* Rh3Sn4 (space group #166): hybrid DFT (HSE06) V/N 18.6 Å3/atom
* CaCu2Zn3O6 (space group P31m): DFT-LDA net spin moment 0.17 μB/atom
* Ta2WGe2 (space group #127): hybrid DFT (HSE06) lowest optical phonon frequency at Γ (imaginary shown as negative) 68.00 cm⁻¹
* KAc2OsSe6 (space group Fm-3m): DFT (PBEsol) computed VBM–CBM gap 0.00 eV
* AuIn2SnBi (space group #156), +1.5% biaxial strain in the (0001) plane: HSE12s computed VBM–CBM gap 0.00 eV
* C4H24Cl2N8NiO8Te4 (space group #2): PBEsol+DMFT largest paramagnetic-state d-shell local moment at long times 1.386 μB, maximum instantaneous local moment of a d shell 1.591 μB
* C8H21NO4Se (space group #2): HSE06+D3(BJ) computed VBM–CBM gap 5.90 eV
* Mo4S7Te (space group #156): hybrid DFT (HSE06) computed VBM–CBM gap 0.37 eV
* NiFe (space group Pm-3m): MACE-MPA-0 (machine-learned potential) ΔHf 0.06 eV/atom
* WCo3 (space group #166): BEEF-vdW N(E) within ~0.4 eV of EF 0.816 states/eV per atom, electron spin polarization in an energy window around EF -9.70 %, highest spin magnetic moment among all atomic sites 0.442 μB
* Cu2ZnGeTe4 (space group #82), +0.5% uniaxial strain along [001]: HSE12 computed VBM–CBM gap 0.80 eV
* HfMnRhFe (space group P4222): mBEEF (remark: doubtful: it includes the strain energy of another functional's geometry) ΔHf -0.38 eV/atom
* BaAl2SnO6 (space group P4/mmm): SevenNet-0 (machine-learned potential) (remark: without LO-TO splitting) highest phonon wavenumber at q = 0 (without LO–TO splitting) 775 cm⁻¹
* MgZn4SSe4 (space group R3m), -0.75% biaxial strain in the (10-10) plane: GW (G₀W₀@r²SCAN) computed direct band gap 2.869 eV
* Mg2NiLi (space group #225): MACE-MPA-0 (machine-learned potential) ΔHf -0.12 eV/atom
* CaSnTeO6 (space group #149), +3% uniaxial strain along [1-100]: DFT (r2SCAN) CBM effective mass 0.42 m0